| Crystal | Symmetry | System | Theory | Enthalpy of formation [eV atom⁻¹] |
|---|---|---|---|---|
| AlMn<sub>2</sub>Zn | #123 | - | r²SCAN | -0.2 |
| CsLaMgTe3 | Cmcm | - | r²SCAN | -1.5 |
| Be<sub>2</sub>Cu<sub>2</sub>GaNi | #139 | - | r²SCAN | -0.2 |
| Pt<sub>2</sub>Ta | #63 | - | r²SCAN | -0.8 |
| Mg2Sn7Te10 | P4/mmm | - | r²SCAN+rVV10 | -0.4 |
| Ni<sub>9</sub>O<sub>10</sub>Zn | #2 | - | HSE06 | -1.5 |
| Cu<sub>18</sub>Ga<sub>8</sub>GdIn<sub>9</sub>O<sub>36</sub> | #164 | - | r²SCANh | -1.4 |
| Sn7Ge15IrO44(AsO4) | P1 | - | r²SCAN | -1.7 |
| Ba<sub>2</sub>O<sub>9</sub>Sr<sub>3</sub> | #5 | - | r²SCAN | -2.2 |
| Ni<sub>2</sub>Sn<sub>3</sub>Y<sub>3</sub> | #63 | - | r²SCAN | -0.7 |
| Sc<sub>2</sub>Te<sub>6</sub>Zr<sub>3</sub> | #164 | - | r²SCAN+rVV10 | -1.2 |
| Al<sub>3</sub>CdGa<sub>32</sub>N<sub>36</sub> | #156 | - | r²SCAN | -0.7 |
| KLaPt<sub>6</sub>Y | #164 | - | r²SCAN | -0.9 |
| AlLaN<sub>2</sub> | #122 | - | HSE06+D3 | -1.4 |
| Cs<sub>4</sub>O<sub>25</sub>W<sub>6</sub>Zn<sub>5</sub> | #146 | - | r²SCAN | -2.1 |
| HfO<sub>6</sub>Pb<sub>2</sub> | #14 | - | r²SCAN+rVV10 | -1.9 |
| PTc<sub>3</sub> | #82 | - | r²SCAN | -0.4 |
| C<sub>4</sub>Hf<sub>3</sub>N<sub>2</sub>ScZr<sub>2</sub> | #51 | - | r²SCAN | -1.3 |
| Al2Cr4O9 | P-3c1 | - | HSE06 | -2.6 |
| BaMn<sub>2</sub>O<sub>6</sub>Sr | #157 | - | r²SCAN | -2.6 |
| Mg<sub>11</sub>O<sub>24</sub>PdZr<sub>6</sub> | #8 | - | r²SCAN | -3.1 |
| MoN<sub>2</sub> | #194 | no spin | r²SCAN+rVV10 | 0.3 |
| Hg<sub>11</sub>Te<sub>13</sub> | #111 | no spin | r²SCAN+rVV10 | -0.1 |
| CsTaAs2 | C2/c, No. 15 | - | r²SCAN | -0.4 |